Simulation summary

| formula | symmetry | case | theory | remark | result |
|---|---|---|---|---|---|
| Co$_3$Si | P6$_3$/mmc, No. 194 | - | DFT (LDA) | - | density of states within about 0.2 eV of the Fermi level 1.086 states/eV per atom |
| FeAgNi | I4mm, No. 107 | - | DFT (PBEsol) | - | density of states within about 0.2 eV of the Fermi level 0.968 states/eV per atom; mean Fermi velocity 3.038 10⁵ m/s; spin polarisation near the Fermi level -67.40 %; shear modulus (Hill average) 60.60 GPa; Young's modulus (Hill average) 161.7 GPa; elastic constant C11 253.0 GPa |
| Cu$_2$Sn | Fm-3m, No. 225 | - | r²SCAN-L | - | density of states within about 0.2 eV of the Fermi level 0.394 states/eV per atom; mean Fermi velocity 10.80 10⁵ m/s |
| Li$_2$B | R-3m, No. 166 | fixed Mg$_2$B cell | OFR2 | doubtful: the cell isn't fully relaxed | density of states within about 0.2 eV of the Fermi level 0.267 states/eV per atom |
| ZrVW | P4/nmm, No. 129 | - | DFT (PBEsol) | - | density of states within about 0.2 eV of the Fermi level 1.206 states/eV per atom; shear modulus (Hill average) 35.13 GPa; Young's modulus (Hill average) 98.06 GPa; elastic constant C11 255.0 GPa; elastic constant C12 125.1 GPa; elastic constant C13 119.3 GPa |
| CrNi$_2$Ag | P4/mmm, No. 123 | - | DFT (PBEsol) | - | density of states within about 0.2 eV of the Fermi level 0.849 states/eV per atom; mean Fermi velocity 3.156 10⁵ m/s; shear modulus (Hill average) 80.89 GPa; Young's modulus (Hill average) 213.7 GPa; elastic constant C11 367.4 GPa; elastic constant C12 92.99 GPa |
| Ta$_3$Ru | P4/mmm, No. 123 | - | revTPSS | - | density of states within about 0.2 eV of the Fermi level 0.418 states/eV per atom; mean Fermi velocity 5.744 10⁵ m/s |
| Sc2Zr2Cd | I4/mmm | - | DFT (r2SCAN) | - | density of states within about 0.2 eV of the Fermi level 0.974 states/eV per atom; Drude plasma energy (mean over directions) 3.176 eV; Drude plasma energy (in the basal plane) 3.646 eV; Drude plasma energy (along c) 1.917 eV; resistivity times mean free path, ρλ (mean over directions) 17.16 10⁻¹⁶ Ω m²; resistivity times mean free path, ρλ (in the basal plane) 13.26 10⁻¹⁶ Ω m² |
| AgGeBi | P3m1, No. 156 | fixed AuGeBi cell | AM05 | - | density of states within about 0.2 eV of the Fermi level 0.448 states/eV per atom; mean Fermi velocity 9.706 10⁵ m/s |
| Fe$_9$Ge | C2/m, No. 12 | at a pressure of 10 GPa | DFT (r2SCAN) | - | density of states within about 0.2 eV of the Fermi level 0.383 states/eV per atom; spin polarisation near the Fermi level -1.60 %; largest spin moment on one atom 2.659 μB |
| NbTiSi$_2$ | Amm2, No. 38 | - | DFT (PBEsol) | - | density of states within about 0.2 eV of the Fermi level 0.594 states/eV per atom; mean Fermi velocity 3.854 10⁵ m/s; shear modulus (Hill average) 98.70 GPa; Young's modulus (Hill average) 249.7 GPa; Drude plasma energy (mean over directions) 4.356 eV; resistivity times mean free path, ρλ (mean over directions) 11.83 10⁻¹⁶ Ω m² |
| PtAg$_3$ | Pm-3m, No. 221 | at a pressure of 4 GPa | hybrid DFT (HSE06) | doubtful | density of states within about 0.2 eV of the Fermi level 0.222 states/eV per atom |